{"compound": "(110)-oriented HfZr4Ag surface", "space_group": "P4/mmm, No. 123", "system": "6.6 Å film", "method": "HISS", "calculated bandgap [eV]": 0.00}
{"compound": "RbCN4HO", "space_group": "P-1, No. 2", "system": "C-site P (P_C), 1 in 6", "method": "r²SCAN50", "calculated E_gap (HOMO-LUMO) [eV]": 5.482, "total spin moment per cell [Bohr magnetons]": 1, "maximum local spin moment [Bohr magnetons]": 0.175}
{"compound": "(110)-oriented Hf5In surface", "space_group": "P4/mmm, No. 123", "system": "6.6 Å film", "method": "DFT-PBEsol", "calculated bandgap [eV]": 0.00}
{"compound": "Hf2S3Se", "space_group": "P-3m1, No. 164", "system": "ultrathin sheet, 1 layer", "method": "r²SCAN+D3(BJ)", "cleavage energy E_cl [J m⁻²]": 0.32}
{"compound": "LaOs4As12", "space_group": "Im-3, No. 204", "system": "neutral As vacancy (V_As), 34-atom cell, from the pure elements", "method": "DFT-r2SCAN", "formation enthalpy [eV]": 3.06}
{"compound": "NiGeP3", "space_group": "Cc, No. 9", "system": "neutral Ni vacancy (V_Ni), 30-atom cell", "method": "DFT-r2SCAN", "average outward displacement of the defect's nearest neighbors [angstrom]": -0.061, "largest displacement magnitude among host-lattice atoms [angstrom]": 0.364}
{"compound": "MoNi2Al", "space_group": "P4/mmm, No. 123", "method": "DFT-PBEsol", "enthalpy of formation [eV per atom]": -0.32}
{"compound": "(100)-oriented Sr2In2O5 surface", "space_group": "C2/m, No. 12", "system": "4.8 Å film", "method": "DFT-r2SCAN", "specific surface energy [J m⁻²]": 0.66}
{"compound": "PbCl2-type EuCl2", "method": "vdW-DF2", "magnetic moment per atom [μB per atom]": 2.33}
{"compound": "Sr2Pt4PdGa3", "space_group": "P-4m2, No. 115", "system": "neutral Pt vacancy (V_Pt) (site 3 of 3), 30-atom cell", "method": "DFT-PBEsol", "electronic density of states near the Fermi level (within about 0.4 eV) [states/eV per atom]": 0.410}
{"compound": "(100)-oriented Ba2OHI surface", "space_group": "C2/m, No. 12", "system": "18.2 Å film", "method": "DFT-HSE06", "calculated bandgap [eV]": 4.06}
{"compound": "Na2BiInSe4", "space_group": "P2/m, No. 10", "method": "DFT-PBEsol", "enthalpy of formation [eV per atom]": -0.75}
{"compound": "Zr3Ti2N5", "space_group": "I4/mmm, No. 139", "system": "neutral antisite Zr on the Ti sublattice (Zr_Ti), 50-atom cell", "method": "DFT-PBEsol", "electronic density of states near the Fermi level (within about 0.4 eV) [states/eV per atom]": 0.389}
{"compound": "NbSn2", "space_group": "I4/mcm, No. 140", "method": "optPBE-vdW", "electronic density of states near the Fermi level (within about 0.2 eV) [states/eV per atom]": 0.649}
{"compound": "InClBr2", "space_group": "P1, No. 1", "system": "Cl-site Te (Te_Cl) (site 2 of 2), 1 in 8", "method": "B1WC", "calculated E_gap (HOMO-LUMO) [eV]": 1.714, "total spin moment per cell [Bohr magnetons]": 1, "maximum local spin moment [Bohr magnetons]": 0.621}
{"compound": "CaRhIrSn2", "space_group": "P4/nmm, No. 129", "method": "DFT (LDA)", "calculated bandgap [eV]": 0.00}
{"compound": "BaSr5ZrO8", "space_group": "Immm", "method": "GW (G₀W₀@HSE06)", "calculated bandgap [eV]": 5.37}
{"compound": "Cs2NaAsBr6", "space_group": "Fm-3m, No. 225", "system": "neutral Br vacancy (V_Br), 30-atom cell", "method": "DFT-HSE06", "remark": "doubtful", "calculated largest energy gap near the Fermi level [eV]": 1.718}
{"compound": "Sn5Ge4Si3", "space_group": "P3m1, No. 156", "system": "Ge-site Ga (Ga_Ge) (next to 1 Ge and 3 Sn), 1 in 12", "method": "DFT-PBEsol", "calculated E_gap (HOMO-LUMO) [eV]": 0.000}
{"compound": "(110)-oriented Ti2TaMn3 surface", "space_group": "P4/mmm, No. 123", "system": "8.4 Å film", "method": "DFT-r2SCAN", "remark": "doubtful", "avg. NN distance r_NN [angstrom]": 2.519, "z_max − z_min of the slab's atomic positions [angstrom]": 6.378, "shortest nearest-neighbor distance [angstrom]": 2.504}
{"compound": "(11-20)-oriented FeCoNi3 surface", "space_group": "R3m, No. 160", "system": "4.9 Å film", "method": "DFT-PBEsol", "specific surface energy [J m⁻²]": 2.74}
{"compound": "Mg5IrPt4", "space_group": "P4/mmm", "system": "neutral Ir vacancy, 40-atom cell", "method": "optB88-vdW", "electronic density of states near the Fermi level (within about 0.4 eV) [states/eV per atom]": 0.304}
{"compound": "W3RhB3", "space_group": "Cmcm, No. 63", "system": "neutral B vacancy (V_B) (next to 1 B), 42-atom cell", "method": "DFT-PBEsol", "electronic density of states near the Fermi level (within about 0.4 eV) [states/eV per atom]": 0.440}
{"compound": "YbNiC2", "space_group": "Amm2, No. 38", "system": "neutral Yb vacancy (V_Yb), 32-atom cell", "method": "DFT (LDA)", "electronic density of states near the Fermi level (within about 0.4 eV) [states/eV per atom]": 3.068, "spin polarization around the Fermi energy [%]": -15.26, "total spin moment per cell [Bohr magnetons]": 1.165, "maximum local spin moment [Bohr magnetons]": 0.165}
{"compound": "geikielite (MgTiO3)", "space_group": "R-3", "method": "AM05", "calculated largest energy gap near the Fermi level [eV]": 3.562, "calculated E_gap (HOMO-LUMO) [eV]": 3.562, "experiment": "band gap = 3.7 eV (298 K)"}
{"compound": "Pd2AuSe3", "space_group": "P-3m1, No. 164", "system": "Au-site Cu (Cu_Au), 1 in 6", "method": "HISS", "electronic density of states near the Fermi level (within about 0.4 eV) [states/eV per atom]": 0.173}
{"compound": "KHBr2", "space_group": "I4/mcm", "system": "(100) surface, 7.3 Å film", "method": "TASK", "IP [eV]": 7.43}
{"compound": "cherepanovite (RhAs)", "system": "(100) slab, 5.6 Å film", "method": "DFT (LDA)", "electronic density of states near the Fermi level (within about 0.2 eV) [states/eV per atom]": 0.842}
{"compound": "Ba2MgCu3Sb4", "space_group": "C222, No. 21", "system": "Cu-site Li (Li_Cu) (4-fold site), 1 in 9", "method": "DFT-r2SCAN", "unit cell dimension a [angstrom]": 6.699, "b-axis length [angstrom]": 6.733, "c lattice constant [angstrom]": 11.19, "doped-site bond distance d_avg, averaged over the 4 nearest neighbours [angstrom]": 2.906, "per-atom volume change ΔV/V_0 [%]": 1.049}
{"compound": "BiSbSSe2", "space_group": "Pm", "method": "DFT (LDA)", "remark": "doubtful: the gap is so narrow that the bands may be inverted", "m_e* [m_e]": 0.17}
{"compound": "MgTiIrGa", "space_group": "F-43m", "method": "MACE-MPA-0+D3(BJ) (machine-learned potential)", "Voigt–Reuss–Hill shear modulus [GPa]": 66.99, "isotropic Young's modulus in the Voigt–Reuss–Hill (VRH) scheme [GPa]": 180.2, "stiffness matrix element C11 [GPa]": 230.4, "stiffness matrix element C12 [GPa]": 175.2, "stiffness matrix element C44 [GPa]": 119.4, "ν (Hill average)": 0.345}
{"compound": "1T-NbSe2", "system": "Nb-site Re (Re_Nb), 1 in 9", "method": "rVV10", "electronic density of states near the Fermi level (within about 0.4 eV) [states/eV per atom]": 0.428}